{"compound": "polar orthorhombic Hf0.5Zr0.5O2 (space group Pca2₁)", "system": "(101) film, -3% biaxial strain, one Hf16Zr16O64 SQS", "method": "r2SCAN+rVV10", "mean bond length of O [Å]": 2.115}
{"compound": "tetragonal polymorph of HfO2 (P42/nmc) with 6.25% of its cation sites taken by Y and 6.25% by Nb", "system": "-2% biaxial strain relative to the polar phase's (001) plane, lowest-energy orientation for this phase, one Hf28Y2Nb2O64 SQS cell", "method": "r2SCAN+rVV10", "remark": "the tetragonal cell is distorted, and is tetragonal only on average", "mean bond length of O [Å]": 2.111}